Calculated properties

crystal, case, theory, remark, "Franck–Condon (vertical) transition level from charge +2 to +1, above E_v of a-La2O3 [eV]", "reorganization energy in the final charge state, q = +2 → +1 [eV]", "Franck–Condon (vertical) transition level from charge +1 to +2, above E_v of a-La2O3 [eV]", "reorganization energy in the final charge state, q = +1 → +2 [eV]", "1D configuration coordinate offset ΔQ, charge states +2/+1 [amu^½ Å]"
an O vacancy near the interface of amorphous La2O3 on amorphous HfO2, "1.2 Å into the amorphous La2O3 from interface 1, at a site bonded to 1 Hf + 3 La", HSE06, one site in one model; includes a wider rearrangement of the stack; not converged with the cell's size; a lower structure may be missing; this method missed its lab check; includes rebonding, 4.60, 1.22, 1.93, 1.44, 31.8